{"compound": "Cd2FeCoBr8", "system": "sheet", "method": "DFT (LDA)", "remark": "doubtful: it includes the strain energy of another functional's geometry", "energy of mixing from CdFeBr4 and CdCoBr4 as such sheets [meV/atom]": -5.006}